Compound & Space group & Functional & Result \\
\hline
cubic CsYbCl$_3$ & Pm$\bar{3}$m & r2SCAN+rVV10 & electron density-of-states effective mass 0.38 mₑ; effective density of states in the conduction band at 300 K 5.8e+18 cm^-3; energy separation to the next conduction band 0.14 eV; m$_h$* 24 mₑ; valence band DOS mass 33 mₑ; effective density of states in the valence band at 300 K 4.7e+21 cm^-3 \\
Cs2ReI4Br2 & C2/m & r2SCAN+rVV10 & electron density-of-states effective mass 6.7 mₑ; effective density of states in the conduction band at 300 K 4.3e+20 cm^-3; spacing of the two lowest conduction bands in the spin channel of the CBM 0.01 eV; m$_h$* 1.2 mₑ; valence band DOS mass 2.2 mₑ; effective density of states in the valence band at 300 K 8e+19 cm^-3 \\
triclinic CdGa$_2$Se$_3$S & P1 & r2SCAN+rVV10 & electron density-of-states effective mass 0.19 mₑ; effective density of states in the conduction band at 300 K 2.1e+18 cm^-3; energy separation to the next conduction band 1.25 eV; m$_h$* 0.98 mₑ; valence band DOS mass 2.1 mₑ; effective density of states in the valence band at 300 K 7.8e+19 cm^-3 \\
cubic TiTcFeSb & F$\bar{4}$3m & r²SCAN & electron density-of-states effective mass 2.8 mₑ; effective density of states in the conduction band at 300 K 1.2e+20 cm^-3; energy separation to the next conduction band 0.01 eV; m$_h$* 0.42 mₑ; valence band DOS mass 0.82 mₑ; effective density of states in the valence band at 300 K 1.9e+19 cm^-3 \\
rhombohedral BaSb$_2$B$_2$O$_7$ & R32 & r²SCAN & electron density-of-states effective mass 3.0 mₑ; effective density of states in the conduction band at 300 K 1.3e+20 cm^-3; energy separation to the next conduction band 2.61 eV; m$_h$* 1.3 mₑ; valence band DOS mass 1.3 mₑ; effective density of states in the valence band at 300 K 3.5e+19 cm^-3 \\
Cs2NaBAs2 & C2/m & r2SCAN+rVV10 & electron density-of-states effective mass 0.99 mₑ; effective density of states in the conduction band at 300 K 2.5e+19 cm^-3; energy separation to the next conduction band 0.54 eV; m$_h$* 2.5 mₑ; valence band DOS mass 3.1 mₑ; effective density of states in the valence band at 300 K 1.4e+20 cm^-3 \\
monoclinic C$_5$H$_{10}$Br$_2$O$_2$ & P2$_1$/c & r2SCAN+rVV10 & electron density-of-states effective mass 3.5 mₑ; effective density of states in the conduction band at 300 K 1.7e+20 cm^-3; energy separation to the next conduction band 0.00 eV; m$_h$* 7.7 mₑ; valence band DOS mass 9.1 mₑ; effective density of states in the valence band at 300 K 6.9e+20 cm^-3 \\
Rb2LiNbSe4 & Fddd & r2SCAN+rVV10 & electron density-of-states effective mass 2.1 mₑ; effective density of states in the conduction band at 300 K 7.4e+19 cm^-3; energy separation to the next conduction band 0.00 eV; m$_h$* 1.6 mₑ; valence band DOS mass 3.0 mₑ; effective density of states in the valence band at 300 K 1.3e+20 cm^-3 \\